Calculated properties

Q: What does a mean-field microkinetic model on optB88-vdW//rev-vdW-DF2 (worse than guessing on published processes) give for NiSi thermal ALD (Ni(PF3)4 pulse, then SiH3N(CH3)2 pulse) on the Ni/Si-terminated (010) face of NiSi, axes b < a < c (doses: 10 Pa for 2 s then 100 Pa for 10 s, with 5 s purges) (remark: this model missed its lab check; no growth of NiSi, with solid Si3N4 favoured; that may be false, as this functional puts deposition too far uphill)?
A: The net Ni GPC at 100 °C is 0.00 atoms/nm² and the net Si GPC at 100 °C is 0.00 atoms/nm².